First-principles data

SnGeS3 (P21/c), (010) surface, ending in S over Sn, from the bulk band edges / HSE06 / conduction band minimum below the vacuum level 3.72 eV
Sr5SeS4 (C2/m), (010) surface, ending in Sr5SeS4 over Sr5SeS4 / r2SCAN+rVV10 / out-of-plane displacement of outer strontium atoms (positive away from the slab centre) -0.16 Å / out-of-plane displacement of outer sulfur atoms (positive away from the slab centre) -0.08 Å / out-of-plane displacement of outer selenium atoms (positive away from the slab centre) 0.12 Å
Al₂Ge₂O₇ (C2/c), neutral missing oxygen atom (VO), in the oxygen-rich limit, 4e position at fractional coordinates 0, 0.67, 0.25 / r2SCAN / formation energy without structural relaxation 4.37 eV / Δμ_tot 0.0 Bohr magnetons
LiAuSb (F-43m), (111) surface plane, outermost layer Au, subsurface Sb / r2SCAN / work function 5.01 eV